{"formula": "MnFeAuAl3", "sg": "I4/mmm", "xc": "DFT (PBEsol)", "formation energy [eV per atom]": -0.30}
{"formula": "Na2TaBiO6", "sg": "Fm-3m", "xc": "DFT (PBEsol)", "formation energy [eV per atom]": -1.85}
{"formula": "YGa4ScN6", "sg": "P3m1", "xc": "WC", "formation energy [eV per atom]": -0.81}
{"formula": "RhNaF6", "sg": "No. 148", "xc": "DFT (PBEsol)", "formation energy [eV per atom]": -1.78}